First-principles data

Task: estimate the MACE-MPA-0 (machine-learned potential) result for Li2TaNbO6 [C2/c, no. 15].
Answer: volume 13 Å³/atom